| formula | case | functional | remark | half the slab's total excess 2D stress along the 3.10 Å lattice vector (tensile positive) [N/m] | excess in-plane normal force per unit width per face perpendicular to the 3.10 Å cell edge (positive in tension) [N/m] | excess shear stress per face along the 3.10 Å cell edge (absolute value) [N/m] |
|---|---|---|---|---|---|---|
| free-standing wurtzite (P6_3mc) AlN(0001) slab with 5 cation layers | bare, faces named by its polarization as cut | r2SCAN+rVV10 | not checked against measurements; the film left that phase as it relaxed, and what it became depends on the search | -16.25 | -16.25 | 0.00 |